First-principles data

At the r2SCAN level, Ag on Ge's site at the perfect screw dislocation in germanium (Ge) in Fd-3m, cubic (Burgers vector 1/2⟨110⟩, line along ⟨110⟩, core structure: glide set, reconstructed with a double period, one defect per 16.1 Å of line) shows a nearest-neighbor distance of Ag in bulk, q = -1 of 2.46 Å and a Löwdin charge of Ag in the bulk, charge state -1 of 0.73 e.